Computed values

[DFT (r2SCAN)] a-InGaZnO4 (cooling rate 3 K/ps), Zn atom (bonded to 4 O; 2.12 Å from the defect) at an O vacancy (charge +2; the missing O was bonded to 1 Ga and 2 Zn; nearest metals Ga at 2.0 Å, Zn at 2.1 Å, Zn at 2.7 Å, Ga at 3.1 Å and Ga at 3.1 Å) (remark: not checked against measurements; a learned potential made the glass; the structure isn't a minimum in HSE06; includes a lasting rearrangement of the glass; without the cell's charged background, about 0.2 eV higher per unit of positive charge; with the core hole its sign may differ): Zn 1s binding energy shift in the initial-state approximation, relative to the Zn mean in the pristine film = -0.04 eV, ΔEB(Zn 1s, initial state) with respect to the same site in the defect-free cell = -0.31 eV
[r2SCAN + a Boltzmann size-effect model] cubic MgAg2Zn in Fm-3m, no. 225, (111) single crystal, in-plane transport perpendicular to [10-1], fully diffuse surface scattering (p = 0) (remark: not checked against measurements; its bulk resistivity comes from a calculation that missed its lab check): thin-film resistivity at 295 K and 5 nm thickness = 13.9 μΩ-cm, thin-film resistivity at 295 K and 10 nm thickness = 9.46 μΩ-cm, thin-film resistivity at 295 K and 20 nm thickness = 7.02 μΩ-cm